Calculated properties

crystal; space group; case; method; remark; result
baddeleyite-type HfO2; -; defect pair of Hf-site Ti and Hf-site Sn (Ti_Hf–Sn_Hf), charge -1, spin 1/2, about C1 symmetry, nucleus: O with 3 Hf at 2.11 to 2.22 Å and 1 Ti at 2.19 Å, 2.19 Å from the atom with the most spin; DD-PBE0 on HSE06 geometries; -; "¹⁷O isotropic hyperfine coupling constant 1.34 MHz; anisotropic part b of the ¹⁷O hyperfine interaction (A∥ = a_iso + 2b) -1.76 MHz; site spin magnetisation (Voronoi-cell integration) 0.013 electrons"
the reaction SiH2I2* → SiHI2* + H* on Co/Si-terminated CoSi(100) precovered with 3.2 Me-amd per nm²; -; 1.56 nm² cell, Me-amd: N,N'-dimethylacetamidinate; RPBE//rev-vdW-DF2; "the layer has a lower arrangement that the search missed; the barrier may be too low, as DFT didn't follow the whole path; it binds differently on the clean surface; the clean surface's cell may differ in width; the clean surface's value is doubtful"; change in transition-state energy from the clean surface, with both energies relative to the gas 3.06 eV
Ga-doped monoclinic Hf0.25Zr0.75O2 (P21/c) with Ga on 6.25% of cation sites and charge-compensating vacancies on 1.56% of O sites; -; fully relaxed, single Zr23Hf7Ga2O63 SQS; r2SCAN+rVV10; not checked against measurements; "shortest lattice parameter of the pseudocubic cell 5.125 Å; intermediate pseudocubic lattice parameter 5.179 Å; longest pseudocubic lattice parameter 5.302 Å"
pristine Mo(110) after an uptake of 10.7 N atoms nm⁻²; -; recoil ejection of N from the surface, outward normal impulse on the nitrogen atom, bound to the surface via 3 molybdenum neighbors and recessed 0.33 Å from the highest atom, recoil energy 10.2 eV, one trajectory in a 0.84 nm² cell at 0 K; r2SCAN molecular dynamics; -; "local moment μ_N (within atomic spheres, t = 4.63 fs) 0.00 Bohr magnetons; local moment μ_N (within atomic spheres, t = 9.69 fs) 0.00 Bohr magnetons; local moment μ_N (within atomic spheres, t = 14.42 fs) 0.73 Bohr magnetons; local moment μ_N (within atomic spheres, t = 20.76 fs) 1.20 Bohr magnetons; local moment μ_N (within atomic spheres, t = 27.67 fs) 1.39 Bohr magnetons; local moment μ_N (within atomic spheres, t = 36.48 fs) 1.56 Bohr magnetons"
ZrSiO4; I41/amd; N on O's site next to N on O's site, charge -1, spin 1/2, about C1 symmetry; r2SCAN on HSE06 geometries; this charge is never the stable one; "combined contribution of all nitrogen atoms to the net spin magnetisation 0.90 electrons; combined contribution of all oxygen atoms to the net spin magnetisation 0.10 electrons; combined contribution of all silicon atoms to the net spin magnetisation 0.01 electrons; combined contribution of all zirconium atoms to the net spin magnetisation -0.01 electrons"
TiN; Fm-3m, No. 225; random distribution of B on the N sublattice, 2.9 defects per 100 lattice sites, i.e. 6% of the N sublattice; DFT (PBEsol); -; "typical B–B nearest-neighbor distance 4.50 Å; typical dNN(B→N) 2.99 Å; typical dNN(B→Ti) 2.13 Å; typical N–N nearest-neighbor distance 2.97 Å; typical dNN(N→Ti) 2.10 Å; typical Ti–Ti nearest-neighbor distance 2.97 Å"
bare GaN(10-10); -; "S atom (in F3S; bonded to 3 F, and to N of the surface) of reacted SF6 (split into F3S (on N), F (on N) and 2 × F (on Ga)), coverage 1.01 per nm²"; r2SCAN on r2SCAN+rVV10 geometries; "other products may be lower; less sure, as electrons probably drifted into a level that the hole pulls down"; "q_Bader(S) with the core hole (hole charge included) 1.73 e; core-hole-induced increase in the adsorbate's Bader electron count (overestimates CT) 0.76"
β-Si3N4(0001) with 6.0 OH and 6.0 NH per nm²; -; "C atom (in C2H5Zn; bonded to 2 H, C and Zn) of the adsorbed product of the step O-H* + ZnEt2 → O-ZnEt* + C2H6, coverage 0.67 per nm²"; r2SCAN ΔSCF on r2SCAN+rVV10 geometries; "its lab check passed, but had no case like this; the surface is metastable, as it has a lower form; the product may have lower forms"; EB(C 1s) (adsorbate-free surface E_vac = 0, calibrated to one experimental line) 289.66 eV
diamond cubic Si; Fd-3m; Au on Si's site next to S on Si's site, charge 0, spin 1/2, about Cs symmetry, nucleus: Au with 3 Si at 2.35 to 2.38 Å and 1 S at 2.77 Å, part of the defect and with the most spin; r2SCAN on HSE06 geometries; "transition-metal guests' couplings missed their lab check; the orbital term is left out, and may be large"; "isotropic HFCC of gold-197 -46.2 MHz; axial hyperfine constant b of the ¹⁹⁷Au nucleus (where A∥ = a + 2b) 19.8 MHz"
gaseous In(OEt); -; name: ethoxoindium; binary-encounter-Bethe (BEB) theory on G0W0 levels//ωB97X-D3(BJ); not checked against measurements; "σ_ion (total, electron impact, 70 eV) 12.5 Å²; σ_ion (total, electron impact, 100 eV) 12.3 Å²; σ_ion (total, electron impact, 200 eV) 10.1 Å²; σ_ion (total, electron impact, 500 eV) 6.15 Å²; σ_ion (total, electron impact, 1000 eV) 3.80 Å²"
Ge; -; defect pair of interstitial F and Ga on a lattice site (F_i–Ga_Ge), using measured cell parameters, net charge 0; DFT (r2SCAN); -; "net Bader charge of one germanium atom located 2.5 Å from the centre of the defect -0.09 e; net Bader charge of one germanium atom located 2.7 Å from the centre of the defect 0.44 e; mean Bader charge on 2 Ge atoms at 2.8 Å from the defect centre -0.12 e; mean Bader charge on 4 Ge atoms at 3.8 Å from the defect centre 0.00 e; net Bader charge of one germanium atom located 4.0 Å from the centre of the defect -0.02 e; mean Bader charge on 3 Ge atoms at 4.3 Å from the defect centre 0.00 e"
the aqueous oxidation of the Si-Si bond of SiHF2-SiH3 (a cluster model of silicon) by H2O2 with NH3; -; 3 further explicit waters, etchant at 1 mol/L, its parts already together, multistep oxidation; LC-ωPBE-D3(BJ)/SMD//B3LYP-D4; this method missed its lab check; "Gibbs energy change ΔG for forming the prereaction complex from the separated reactants at 25 °C 25.8 kJ mol⁻¹; activation free energy ΔG‡ from the isolated reactants to TS1 at 25 °C (H transfer with formation of the Si-O bond) 29.6 kJ mol⁻¹; ΔGIM relative to the sum of the isolated reactants (adduct intermediate, T = 25 °C) -10.4 kJ mol⁻¹; TS2 free energy relative to the sum of the isolated reactants (Si-O forms as Si-Si and O-O break with H transfer, T = 25 °C) 38.6 kJ mol⁻¹; free energy of the product complex with respect to the isolated reactants at 25 °C -556.7 kJ mol⁻¹"
elementary step CpAl(CH3CH(CH2)CH3)2* → CpAl(CH3CH(CH2)CH3)* + CH3CH(CH2)CH3* over RuAl(110) with mixed Al/Ru termination; -; -; rev-vdW-DF2; the barrier may be too low, as DFT didn't follow the whole path; "dTS(Al-C), breaking bond 2.51 Å; TS imaginary mode frequency with a frozen slab (absolute value) 108 cm-1; net Bader charge of the adsorbate at the transition state -0.22 e; ZPE difference between transition state and initial state 0.02 eV"
MgO; -; defect pair of Mg-site Ti and Mg-site Al (Ti_Mg–Al_Mg), charge 0, spin 3/2, about C2v symmetry, nucleus: O with 1 Al at 1.99 Å and 5 Mg at 2.09 to 2.22 Å, 4.63 Å from the atom with the most spin, mean of 2 alike; hybrid DFT (HSE06); -; "¹⁷O HFC principal value Aii (lowest in magnitude) -2.70 MHz; oxygen-17 hyperfine interaction tensor eigenvalue with the middle absolute value -2.73 MHz; ¹⁷O HFC principal value Aii (greatest in magnitude) -3.09 MHz; core-polarization contribution to the ¹⁷O isotropic hyperfine coupling constant -0.04 MHz"
reaction Al(CH3CH(CH2)CH3)(Me-amd)* → Al(Me-amd)* + CH3CH(CH2)CH3* on Al-terminated Ni2Al3(10-11); -; Me-amd: N,N'-dimethylacetamidinate; RPBE//rev-vdW-DF2; -; barrier height from the adsorbed reactant to the transition state 1.66 eV
amorphous indium gallium zinc oxide with an atomic ratio of In:Ga:Zn = 1:4:1; -; "O atom (bonded to 1 In and 2 Ga; 2.88 Å from the defect) at an O vacancy (charge 0; the missing O was bonded to 3 Ga; nearest metals Ga at 2.2 Å, Ga at 2.3 Å, Ga at 2.3 Å, Zn at 2.8 Å and Ga at 3.1 Å)"; LAK on r2SCAN geometries; "such values missed their lab check; a learned potential made the glass; includes a lasting rearrangement of the glass"; ¹⁷O C_Q 5.71 MHz